| compound | space group | case | theory | result |
|---|---|---|---|---|
| ordered Sn0.2Ge0.8 | Imma | +1.2% biaxial strain parallel to (100) | HSE06 | strain energy Es 3.314 meV atom⁻¹; mean biaxial stress (tension positive) 1.673 GPa |
| gamma-InSe | - | -1% biaxial strain parallel to (0001) | r2SCAN+D4 | strain energy Es 1.682 meV atom⁻¹; mean biaxial stress (tension positive) -0.872 GPa |
| ZnS (zinc sulfide) | R3m | +4.5% biaxial strain parallel to (0001) | Stillinger-Weber (force field) | strain energy Es 25.68 meV atom⁻¹; mean biaxial stress (tension positive) 5.174 GPa |
| TiPt4Al | Cmmm | +2% biaxial strain in the (001) plane | PET-MAD-S 1.6 (machine-learned potential) | strain energy Es 7.505 meV atom⁻¹; mean biaxial stress (tension positive) 3.847 GPa |
| Mg2CdZnTe4 | Pmm2 | +2.25% shear strain between [010] and [100] | r²SCAN | strain energy Es 0.491 meV atom⁻¹; shear stress τ 0.213 GPa |
| BeCd2Te3 (beryllium cadmium telluride) | P3m1 | +2.4% biaxial strain in (0001), no Poisson relaxation | SevenNet-0+D3(BJ) (machine-learned potential) | strain energy Es 10.21 meV atom⁻¹; mean biaxial stress (tension positive) 2.191 GPa |
| ordered Cd0.6Hg0.4Se0.2Te0.8 | R3m | -0.8% biaxial strain parallel to (10-10) | SevenNet-0 (machine-learned potential) | strain energy Es 0.647 meV atom⁻¹; mean biaxial stress (tension positive) -0.365 GPa |
| AgCuAl2Te4 (silver copper aluminum telluride) | I-4 | +2% biaxial strain parallel to (100) | optB88-vdW | strain energy Es 4.012 meV atom⁻¹; mean biaxial stress (tension positive) 1.030 GPa |